Calculated properties

We ran DFT-r2SCAN on Rh5GaAl2 (space group Pbam, No. 55) and found that its cell volume per atom is 13.6 Å³ per atom.
When GePH (space group Cmc2_1, No. 36) is calculated with r2SCAN+rVV10 shifted to the HSE06 gap, the long-wavelength limit of the optical refractive index n_∞ is 2.99, the optical dielectric constant is 8.92, the refractive index at a wavelength of 589 nm is 3.44, the birefringence Δn at long wavelengths is 0.211, the birefringence value (Δn) at λ = 589 nm is 0.378 and the absorption threshold for vertical transitions at α = 1 μm⁻¹ is 2.14 eV.
When TiNiB3 (space group Cmcm, No. 63) is calculated with DFT-r2SCAN, the unscreened plasma frequency is 3.35 eV, the r.m.s. Fermi speed is 3.40 ×10⁵ m/s, the electrical resistivity times electron MFP is 16.2 ×10⁻¹⁶ Ω m², the minimum unscreened plasma frequency is 3.19 eV, the maximum Drude plasma frequency is 3.46 eV and the resistivity × MFP along the best axis is 15.3 ×10⁻¹⁶ Ω m².
When Ca2YZn3 (space group P4/mmm, No. 123) is calculated with DFT-r2SCAN, the worst-axis ρ_0λ is 16.0 ×10⁻¹⁶ Ω m².
We ran r2SCAN+rVV10 on Rb7AuO2I2 (space group Imm2, No. 44) and found that its average QTAIM atomic volume of Rb is 30.9 Å³, its average QTAIM atomic volume of Au is 49.2 Å³, its average QTAIM atomic volume of O is 25.7 Å³ and its average QTAIM atomic volume of I is 62.0 Å³.
When Cs2MoSe4 (space group Pnma, No. 62) is calculated with r2SCAN+rVV10, the b-axis hole mass m_h,b is 0.88 mₑ, the m_h* (∥ c) is 1.7 mₑ and the hole effective mass along the a axis is 6.9 mₑ.
When Co5Al4Si (space group P4/mmm, No. 123) is calculated with DFT-r2SCAN, the interband contribution to ε_2 at 0.5 eV is 45, the interband contribution to ε_2 at 0.75 eV is 24, the interband contribution to ε_2 at 1 eV is 17, the interband contribution to ε_2 at 1.25 eV is 16, the interband contribution to ε_2 at 1.5 eV is 14 and the interband contribution to ε_2 at 2 eV is 14.
We ran r2SCAN+U on Ag3Fe(AsO4)2 (space group C2/m) and found that its largest on-site spin moment (sphere-integrated) is 4.05 μB.
When MgZnNi4O8 (space group C2/m, No. 12) is calculated with r2SCAN+U, the m_e* (DOS) is 0.86 mₑ, the electron effective density of states (Nc) at room temperature is 2e+19 cm^-3, the energy separation to the next conduction band of the same spin is 0.39 eV, the effective hole mass is 2.1 mₑ, the effective hole mass for density of states calculations is 3.1 mₑ and the valence-band effective DOS at room temperature is 1.4e+20 cm^-3.
We ran DFT-r2SCAN on ScCu2Zn10 (space group Fmmm) and found that its E_f is -0.19 eV atom⁻¹.
We ran DFT-HSE06 on NbO(PO4) (space group Cc) and found that its computed band gap E_g is 4.82 eV.
When La3Zn9Ga2 (space group Immm, No. 71) is calculated with DFT-r2SCAN, the interband contribution to ε_2 at 0.5 eV is 84, the interband contribution to ε_2 at 0.75 eV is 66, the interband contribution to ε_2 at 1 eV is 44, the interband contribution to ε_2 at 1.25 eV is 38, the interband contribution to ε_2 at 1.5 eV is 31 and the interband contribution to ε_2 at 2 eV is 24.
We ran r2SCAN + spin-orbit coupling on K2Ag2TiTe4 (space group C222) and found that its SOC-induced valence-band spin splitting is 12 meV, its spin-splitting coefficient α_VB is 0.22 eV Å, its spin splitting of the conduction band is 0.00 meV and its conduction-band spin-splitting coefficient α is 0.10 eV Å.
When Fe2P5O16 (space group P2/c, No. 13) is calculated with r2SCAN+U, the magnetic moment per atom is 0.39 μ_B/atom.
When Ge(PO4)(OH) (space group P2_1/c, No. 14) is calculated with r2SCAN + spin-orbit coupling, the SOC-induced valence-band spin splitting is 0.00 meV, the spin-splitting coefficient α_VB is 0.00 eV Å, the spin splitting of the conduction band is 0.00 meV and the conduction-band spin-splitting coefficient α is 0.00 eV Å.
We ran r2SCAN+U shifted to the HSE06 gap on K2CuMnCl6 (space group I4/mmm, No. 139) and found that its computed absorption onset relative to the band gap is 0.28 eV, its absorption threshold for vertical transitions at α = 10 μm⁻¹ is 1.68 eV, its coefficient of direct absorption for 589 nm light is 30 per μm and its ideal solar conversion efficiency of a 0.5 micron thick PV cell without phonon-assisted absorption is 23.7 %.
We ran DFT-r2SCAN on orthorhombic Gd2Mo3O12 and found that its elastic modulus c11 is 79.2 GPa, its elastic modulus c12 is 14.6 GPa, its elastic modulus c13 is 31.7 GPa, its elastic modulus c22 is 67.1 GPa, its elastic modulus c23 is 29.4 GPa and its elastic modulus c33 is 106 GPa.
We ran DFT-r2SCAN on Nb3PdAg (space group I4mm) and found that its mean interband ε″ (800–2500 nm) is 45.
We ran r2SCAN+rVV10 on HgAlSe2 (space group I4/mcm, No. 140) and found that its computed energy gap including spin-orbit interaction is 0.00 eV.
We ran DFT-r2SCAN on La2Ni4InGa (space group P-3m1, No. 164) and found that its unscreened plasma frequency is 4.39 eV, its r.m.s. Fermi speed is 4.51 ×10⁵ m/s, its electrical resistivity times electron MFP is 12.4 ×10⁻¹⁶ Ω m², its minimum unscreened plasma frequency is 3.38 eV, its maximum Drude plasma frequency is 4.81 eV and its resistivity × MFP along the best axis is 10.7 ×10⁻¹⁶ Ω m².
We ran r2SCAN+rVV10 on C28H26Si2 (space group P-1, No. 2) and found that its first-neighbor distance r(C–H) is 1.08 angstrom, its shortest C–C bond length is 1.22 angstrom and its first-neighbor distance r(Si–C) is 1.83 angstrom.
We ran r2SCAN+U on KMgUBr6 (space group P-31c, No. 163) and found that its magnitude of e²qQ/h at the Mg site is 0.592 MHz, its max. NQR freq. (Mg) is 0.178 MHz, its principal EFG component V_zz at the Br site is -10.2 ×10²¹ V/m², its asymmetry parameter η of the Br EFG tensor is 0.44, its magnitude of e²qQ/h at the Br site is 76.4 MHz and its max. NQR freq. (Br) is 39.4 MHz.
When YIrSi (space group Pnma) is calculated with DFT-r2SCAN, the colour parameter L* is 71, the CIELAB a* (+ red, − green) is -2, the b* coordinate in CIELAB colour space is 0.00 and the chroma C* is 2.
We ran r2SCAN+rVV10 on CaC2O4·3H2O (space group P-1, No. 2) and found that its Pugh's ratio B/G is 2.25, its longitudinal sound velocity v_L is 4.98 km/s, its transverse sound velocity is 2.63 km/s, its Debye sound velocity v_D is 2.94 km/s, its Debye temperature is 411 K and its minimum phonon thermal conductivity is 1.3 W m⁻¹ K⁻¹.